Calculated properties

1. ordered GaTe0.5Se0.5 (P-1): rVV10 calculated energy separation between the highest filled and lowest empty states 0.123 eV
2. MnRb2F5 (P4/mmm), point defect Pb_Mn, on 1 of 4 sublattice sites: hybrid DFT (HSE06) calculated energy separation between the highest filled and lowest empty states 2.078 eV, M_tot per cell 3 μ_B, largest local magnetic moment (spin contribution) 3.467 μ_B